DFT results

At the r2SCAN meta-GGA level, the Mo impurity in a Σ3 [1-10](112) symmetric tilt boundary of FCC Rh (GB solute coverage = 1.41 atoms nm⁻²) (remark: this method missed its lab check; the solute's site lies off the boundary plane) shows an impurity segregation energy at its preferred segregation site, relative to its preferred site in bulk rhodium (negative if bound) of 0.06 eV.

According to DFT (PBEsol), F interfacial diffusion along the coincidence boundary between Rh(111) and 3C-SiC(111) terminated by Si (4:3 supercell match, relative rotation 30°, with the strain (0.7% and 0.7%) applied to SiC) (remark: the same calculation in r2SCAN missed its lab check; an idealized interface) has an energy of the segregated solute minus that at its most stable site in bulk Rh of -2.11 eV.